Within DFT-PBEsol, trigonal C1 Pb4 Si3 [P3m1] (remark: doubtful: it includes the strain energy of another functional's geometry) is found to have a heat of formation of 0.80 eV atom⁻¹. rhombohedral C3 Ga4 [R3̄m] was studied in DFT (r2SCAN) (remark: doubtful: it includes the strain energy of another functional's geometry), where its heat of formation equals 0.42 eV atom⁻¹. PbAl2ZrO6 [I-42m] was studied in rSCAN, where its heat of formation equals -2.81 eV atom⁻¹. FeMnNi [P3m1] was studied in DFT-PBEsol, where its heat of formation equals 0.01 eV atom⁻¹. Within DFT (LDA), Al6P5As [P-4m2] is found to have a heat of formation of -0.58 eV atom⁻¹. Within DFT-PBE, orthorhombic C6 Co8 Sr3 [Fmmm] is found to have a heat of formation of 0.17 eV atom⁻¹. tetragonal C1 Hf1 Mo2 N2 [I4/mmm] was studied in SCAN (remark: doubtful: it includes the strain energy of another functional's geometry), where its heat of formation equals -0.53 eV atom⁻¹. Within DFT (LDA), trigonal C2 Nb1 Si1 [P3m1] (remark: doubtful: it includes the strain energy of another functional's geometry) is found to have a heat of formation of -0.01 eV atom⁻¹. monoclinic Hf1 S4 Zr1 [P2₁/c] was studied in DFT-PBEsol, where its heat of formation equals -1.51 eV atom⁻¹. monoclinic Gd2 Ni2 Pr3 [C2/c] was studied in PBE+U, where its heat of formation equals -0.18 eV atom⁻¹. trigonal In4 S1 Se2 Te1 [P3m1] was studied in PBE+D3(BJ), where its heat of formation equals -0.43 eV atom⁻¹. trigonal Ag2 Ba1 S2 [P3̄m1] was studied in PET-OMAD-S+D3(BJ) (machine-learned potential), where its heat of formation equals -0.97 eV atom⁻¹. Within DFT (r2SCAN), orthorhombic Fe1 O4 Se1 [Cmcm] (remark: not the ground state; doubtful: it includes the strain energy of another functional's geometry) is found to have a heat of formation of -0.89 eV atom⁻¹. Within optB86b-vdW, orthorhombic C1 Ge2 Pb1 Si2 [Imm2] (remark: doubtful: it includes the strain energy of another functional's geometry) is found to have a heat of formation of 0.43 eV atom⁻¹. Within DFT-PBEsol, ScB4N5 [R3m] is found to have a heat of formation of -1.00 eV atom⁻¹. tetragonal Hf1 O9 Sr3 Zr2 [P4/mmm] was studied in DFT (r2SCAN), where its heat of formation equals -3.64 eV atom⁻¹.